## molybdenum–xenon neutral-atom pair in isolation, lowest electronic state found, head-on collision, vs. center-of-mass energy
scalar-relativistic LDA results
remark: not checked against measurements
r_min at 1 eV: 2.408 Å
r_min at 3 eV: 2.124 Å
r_min at 10 eV: 1.832 Å
r_min at 30 eV: 1.561 Å
r_min at 100 eV: 1.254 Å
r_min at 300 eV: 0.976 Å

## gas-phase reaction NbCl4(OMe) → NbCl4 + OMe
ωB97M-V//PBE0-D3(BJ) results
remark: not checked against measurements; unsure, as CCSD(T) disagrees
bond dissociation enthalpy (BDE) at 298 K: 302.7 kJ/mol
ΔrG (298 K, 1 bar): 252 kJ/mol
ΔrG (500 K, 1 bar): 216 kJ/mol
ΔrG (700 K, 1 bar): 181 kJ/mol

## amorphous InGaZnO_x (In/Ga/Zn molar ratio 1/2/1), O atom (neighbours Ga at 1.86 Å (which has 4 O), Ga at 1.92 Å (5 O), In at 2.08 Å (6 O); 2.45 Å from the defect) at interstitial H (charge -1; as H on metal; nearest metals Zn at 1.7 Å, Ga at 1.9 Å, Ga at 2.5 Å, Ga at 2.8 Å and Zn at 3.1 Å)
LAK on r2SCAN geometries results
remark: such values missed their lab check; a learned potential made the glass; usually not the lowest form at this charge; includes a lasting rearrangement of the glass
¹⁷O quadrupolar coupling constant C_Q: 4.07 MHz
electric-field-gradient (EFG) asymmetry η: 0.70

## adsorbate-free (100) surface of Si₀.₅Ge₀.₅ with p(2×2)-ordered tilted dimers, O atom (bonded to H and C, and to Si of the surface) of intact adsorbed MeOH, adsorbate coverage of 0.82 per nm²
HSE06 ΔSCF on r2SCAN+rVV10 geometries results
remark: one random arrangement of the alloy; less sure, as electrons probably drifted into a level that the hole pulls down
O 1s core-level binding energy (CLBE, from the surface's pre-adsorption vacuum level, aligned to one measured peak): 539.69 eV

## Ir (iridium) (space group Fm3̄m, #225), H interstitial at the (111) CTB
PBEsol on r2SCAN geometries results
remark: not checked against measurements
segregation energy at the lowest-energy site in the fault (negative = bound): 0.009 eV

## low-density amorphous InGaZnO₄ (4.75 g/cm³), O atom (neighbours Zn at 1.86 Å (which has 3 O), Ga at 1.93 Å (4 O), Ga at 1.98 Å (5 O); 3.73 Å from the defect) at an O vacancy (charge +2; the missing O was bonded to 2 In and 1 Zn; nearest metals In at 2.5 Å, Zn at 2.6 Å, In at 2.7 Å, Ga at 3.3 Å and Ga at 3.6 Å)
r²SCAN results
remark: not checked against measurements; a learned potential made the glass; the structure isn't a minimum in HSE06; includes a lasting rearrangement of the glass; without the cell's charged background, about 0.2 eV higher per unit of positive charge; with the core hole its sign may differ
O 1s binding energy shift in the initial-state approximation, relative to the O mean in the pristine film: 0.57 eV
initial-state contribution to the O 1s binding energy shift, referenced to the same atom with no defect present: 0.50 eV

## Mo + Mo system (two neutral atoms in free space), spin-polarized (unrestricted), lowest state found
scalar-relativistic CCSD(T) results
remark: unlike r2SCAN's
number of spin-up minus spin-down electrons with the atoms 0.45 Å apart: 0.00
number of spin-up minus spin-down electrons with the atoms 0.5 Å apart: 0.00
number of spin-up minus spin-down electrons with the atoms 0.6 Å apart: 0.00
number of spin-up minus spin-down electrons with the atoms 0.7 Å apart: 0.00

## the gas-phase reaction AlH → Al + H
ωB97M-V//PBE0-D3(BJ) in PySCF results
remark: not checked against measurements
bond dissociation enthalpy (BDE) at 298 K: 307.8 kJ/mol

## InP(110)-supported Al_3 cluster (bare support), unreacted with the surface
r2SCAN+rVV10 results
remark: this method missed its lab check; may include a change of the surface itself; the flat form isn't level
energy of the heaped or upright form less the flat-lying form: 0.85 eV

## a-Si₂N₂O surface with 1.7 NH₂ nm⁻², 3.4 OH nm⁻² and 3.4 NH nm⁻², reaction Ru(tmm)(CO)3 → Ru(tmm)(CO)2* + CO (Ru(tmm)(CO)3 = tricarbonyl(trimethylenemethane)ruthenium), cell footprint 1.18 nm², gas pressure set to 10 Pa
transition-state theory on ωB97M-V//r2SCAN+rVV10 results
remark: r2SCAN+rVV10 missed its lab check on sticking probabilities; its edge-sharing tetrahedra may be unusually reactive; one patch of a glass that a learned potential made; the slab has a lower form; with estimated vibrations
Arrhenius activation energy Ea with the adsorbed state as initial state, T = 250 °C: 1.64 eV
decadic logarithm of the rate coefficient in s⁻¹ for reaction out of the adsorbed state at 250 °C: -2.4
lg(k_rev/s⁻¹), T = 250 °C: 7.3
log10 of the reactive sticking coefficient at 250 °C: -13.2

## Si(100)-(2×1) with two H atoms per dimer, one at each end, C atom (in C2H6Al; bonded to 3 H and Al; one of 2 alike) of the adsorbed product of the step Si-H* + AlMe3 → Si-AlMe2* + CH4, adsorbate coverage of 0.85 per nm²
r2SCAN ΔSCF on r2SCAN+rVV10 geometries results
remark: not checked against measurements; the product may have lower forms
C 1s binding energy shift relative to C bonded to 3 H and Al in gas-phase trimethylaluminum: -0.93 eV
C 1s core-electron binding-energy shift excluding final-state relaxation, relative to C coordinated by 3 H and Al in gas-phase AlMe₃: 0.52 eV
final-state (screening) part of the C 1s shift (relative to C bonded to 3 H and Al in gaseous AlMe3): -1.45 eV

## c-boron arsenide, Hᵢ, each chemical potential set to the energy per atom of the pure element
rev-vdW-DF2 with HSE06 band edges results
remark: not checked against measurements
energy of defect formation with the Fermi level at the gap centre: 2.26 eV
favored charge state for the Fermi level at the gap center: -1 e

## gaseous Mo(NtBu)F, name: (tert-butylimido)fluoromolybdenum
ωB97M-V without VV10//ωB97X-D3(BJ) results
remark: not checked against measurements
electronic contribution to the mean static polarizability: 15.9 Å³

## reaction SiH4* → SiH3* + H* on Ni-terminated δ-Ni2Si(100) (axes b < a < c) precovered with 1.9 (EtCp) per nm², 1.57 nm² surface supercell
rev-vdW-DF2 results
remark: not checked against measurements; it may split as it lands
reaction energy at infinite separation of the adsorbed species: 0.16 eV

## Ru(0001)-(2×2) with 0.25 ML of O in hcp sites, C atom (in CH3; bonded to 3 H, and to Ru of the surface; one of 2 alike) of reacted GaMe3 (split into CH3Ga (on Ru) and 2 × CH3 (on Ru)), adsorbate coverage of 0.99 per nm²
PBEsol ΔSCF on r2SCAN+rVV10 geometries results
remark: its lab check passed, but had no case like this; other products may be lower
C 1s core-level binding energy relative to EF (calibrated against one experimental peak): 282.58 eV

## amorphous SiO₂ with a surface OH density of 4.1 nm⁻², surface O atom (bonded to Si, and to Zr of the adsorbate; 0.4 Å below the adsorbate-free surface's top heavy atom) beside reacted Zr(NEtMe)4 (turned into C12H34N4Zr (with H2 from the slab, on O)), adsorbate coverage of 0.69 per nm²
HSE06 ΔSCF on r2SCAN+rVV10 geometries results
remark: its lab check passed, but had no case like this; one small patch, and a learned potential made the glass; the surface is metastable, as it has a lower form; other products may be lower
O 1s core-level binding energy (CLBE, from the surface's pre-adsorption vacuum level, aligned to one measured peak): 536.86 eV
O 1s core-level shift with respect to the substrate line: -1.31 eV